formula & space group & theory & result \\
\hline
Fe4IrGa & P4/mmm & DFT-r2SCAN & states at Fermi level with spin-orbit coupling 0.50 per eV per atom \\
UPTe & I4/mmm & DFT-HSE06 & computed band gap 0.00 eV \\